Task: estimate the linear response in r2SCAN result for Rh₃Be₂ (#139).
Answer: electron-phonon coupling strength 0.51